At the r²SCAN+rVV10 level, the (11-20) surface of Ca2AsI in R-3m (8.7 Å film) shows a γ_surf of 0.84 J/m^2.
According to r²SCAN, a (101̄0)-oriented film of La₃IrNi₂Zn₃ (about 12 Å thick (on the ordered crystal's own axes), with Ce for the outermost La) has a DOS near EF (about ±0.2 eV) of 1.035 states/eV per atom, a spin polarization near the Fermi level of 31.15 % and a largest atomic spin magnetic moment of 0.930 μ_B.
According to PBEsol, a (100)-oriented SrAuZnSi₂ surface in I4̄m2, #119 (4.3 Å film) has a γ_surf of 1.01 J/m^2.
According to r²SCAN, Mg₂STe in P3m1, #156 has an a-axis length of 4.286 Å, a unit cell dimension c of 6.975 Å, a crystal density of 3.117 g/cm^3, a mean nearest-neighbor separation of 2.537 Å and an average distance from S to its 4 nearest neighbors of 2.522 Å.
According to rev-vdW-DF2, a neutral vacant Te site (site 1 of 2) in Sc₆Ge₂PTe₃ in C2/m, #12 (36-atom cell) has a DOS near EF (about ±0.4 eV) of 0.390 states/eV per atom.
According to HISS, Ta substituting for V (site 1 of 4) in TiV8Mo3 in P3m1 (1 in 24) has a DOS near EF (about ±0.4 eV) of 0.401 states/eV per atom.
At the HSEsol level, W at the Ta position in TaNb₂Ru₅ in Pbam, #55 (1 in 4) shows a DOS near EF (about ±0.4 eV) of 0.326 states/eV per atom.
According to r²SCAN, a (001)-oriented elemental chromium surface in Pm3̄n, #223 (10.7 Å film) has a γ_surf of 3.83 J/m^2. As measured, Cr (bcc, Im-3m) has a mean surface energy of 2.2 J/m².